Relaxed structures from a DFT study of the reaction Al(CH3)2Cl* → Al(CH3)Cl* + CH3* on Al/Ni-terminated NiAl(110) precovered with 3.2 CH2CHCH2 per nm²

They can include metastable forms and reference structures, such as a clean host or a free molecule. Learned potentials proposed many of the starting structures, and made any amorphous part.

A slab (Al32C9H15Ni32), relaxed in rev-vdW-DF2 with the first 32 atoms held:
88
Lattice="9.9787 0 0 -3.3262 9.408 0 0 0 22.5" pbc="T T F"
Ni 0 0 6
Al 2.495 0 6
Ni 4.989 0 6
Al 7.484 0 6
Al -0.832 2.352 6
Ni 1.663 2.352 6
Al 4.158 2.352 6
Ni 6.652 2.352 6
Ni -1.663 4.704 6
Al 0.832 4.704 6
Ni 3.326 4.704 6
Al 5.821 4.704 6
Al -2.495 7.056 6
Ni 0 7.056 6
Al 2.495 7.056 6
Ni 4.989 7.056 6
Al 0.832 1.176 8.037
Ni 3.326 1.176 8.037
Al 5.821 1.176 8.037
Ni 8.316 1.176 8.037
Ni 0 3.528 8.037
Al 2.495 3.528 8.037
Ni 4.989 3.528 8.037
Al 7.484 3.528 8.037
Al -0.832 5.88 8.037
Ni 1.663 5.88 8.037
Al 4.158 5.88 8.037
Ni 6.653 5.88 8.037
Ni -1.663 8.232 8.037
Al 0.832 8.232 8.037
Ni 3.326 8.232 8.037
Al 5.821 8.232 8.037
Ni 1.666 2.353 10.009
Al 0.811 4.7 10.005
Ni 3.315 4.68 10.034
Ni 8.277 4.728 10.018
Ni 5.001 7.053 10.013
Al 7.506 0.017 10.07
Al 9.144 2.33 10.067
Al 4.175 2.381 10.05
Ni 6.661 2.359 10.066
Al 5.794 4.695 10.081
Al -2.476 7.058 10.105
Al 2.499 7.069 10.074
Ni -3.308 9.407 10.067
Al -0.841 9.375 10.103
Ni 1.664 9.372 10.089
Ni 0.011 7.092 10.158
Ni 3.352 1.218 11.915
Ni 1.626 5.782 11.925
Al 5.803 1.185 12.003
Ni 0.019 3.553 11.963
Al 7.535 3.55 12.012
Al 4.071 5.914 12.009
Al 5.858 8.182 12.008
Al 0.855 1.215 12.089
Al 2.476 3.51 12.142
Al -0.849 5.843 12.088
Ni 6.56 5.826 12.118
Ni 3.47 8.262 12.098
Ni 8.303 1.254 12.231
Ni 5.002 3.498 12.242
Al 0.929 8.213 12.263
Ni -1.712 8.253 12.252
C 7.34 0.61 14.113
C 6.102 5.567 14.092
C 3.947 8.553 14.064
C 5.868 4.118 14.158
C -0.885 7.751 14.246
H 6.39 1.128 14.329
C 8.536 1.35 14.274
C 4.594 3.518 14.282
C 0.527 8.144 14.293
C -1.972 8.642 14.297
H 6.743 3.501 14.406
H -1.098 6.689 14.433
H 5.232 6.13 14.465
H 4.87 8.098 14.457
H 1.562 0.263 14.608
H 9.421 0.82 14.628
H 8.488 2.384 14.622
H 3.751 4.156 14.569
H 7.001 5.885 14.638
H 3.087 8.123 14.591
H 7.043 8.252 14.634
H 4.521 2.495 14.655
H 0.689 9.132 14.749
H 1.165 7.379 14.755
